Task: estimate the PBE result for NbSiC2 in P3m1, no. 156 (under biaxial strain of +2.4% in the (11-20) plane, other dimensions fixed).
Answer: density of states within about 0.2 eV of the Fermi level 0.264 states/eV per atom, energy relative to the unstrained cell 20.23 meV/atom and mean in-plane stress, positive in tension 10.41 GPa